DFT results

Cr5ReB4 (space group Amm2) / r2SCAN / magnetic moment 0.0 μB/atom
KCdF3 (space group Im-3) / PBE / magnetic moment 0.0 μB/atom
NeCoF$_3$ (space group Cmmm) / r2SCAN+U / magnetic moment 0.0 μB/atom
K$_2$TaBr$_6$ (space group I4/mmm) / r2SCAN / magnetic moment 0.0 μB/atom
Fe$_2$Hf$_3$Ta$_2$O$_{13}$ (space group P1) / PBE / magnetic moment 0.0 μB/atom
LuCdGa (space group P6$_3$mc) / r2SCAN / magnetic moment 0.0 μB/atom
Rb3Au8Sn6 (space group C2/m) / r2SCAN / magnetic moment 0.0 μB/atom
LiCaAs (space group P$\bar{6}$2m) / r2SCAN+rVV10 / magnetic moment 0.0 μB/atom
KGeOsO5 (space group C2/c) / r2SCAN / magnetic moment 0.4 μB/atom
Cs2Zn3N2S (space group P-1) / r2SCAN / magnetic moment 0.0 μB/atom
LuAcO$_3$ (space group I4/mcm) / HSE06 / magnetic moment 0.0 μB/atom
V4Zn5 (space group I4/mmm) / PBE / magnetic moment 0.0 μB/atom
CsHg$_4$As$_3$ (space group P4/mmm) / r2SCAN / magnetic moment 0.0 μB/atom
Zr$_6$CuSn (space group Fm$\bar{3}$m) / r2SCAN / magnetic moment 0.0 μB/atom
Ag$_3$Ni$_2$Cl$_{10}$ (space group C2/m) / r2SCAN+U+rVV10 / magnetic moment 0.0 μB/atom
Pd$_3$As$_5$Br$_{21}$ (space group P$\bar{1}$) / r2SCAN+rVV10 / magnetic moment 0.0 μB/atom
HgTe (space group F-43m) / LDA / magnetic moment 0.0 μB/atom
NiP$_3$ (space group Im$\bar{3}$) / r2SCAN / magnetic moment 0.0 μB/atom
Cu$_4$GeO$_8$ (space group F$\bar{4}$3m) / r2SCAN / magnetic moment 0.0 μB/atom
skutterudite CoAs3 (space group Im-3) / PBE / magnetic moment 0.0 μB/atom
LiAl(CN$_2$)$_2$ (space group C2/m) / HSE06 / magnetic moment 0.0 μB/atom
Rb2AsS3 (space group C2/m) / r2SCAN+rVV10 / magnetic moment 0.0 μB/atom
LiBi$_2$SbO$_6$ (space group C2/c) / HSE06 / magnetic moment 0.0 μB/atom
Mg$_2$Al$_2$Se$_3$S$_2$ (space group P$\bar{3}$m1) / r2SCAN+rVV10 / magnetic moment 0.0 μB/atom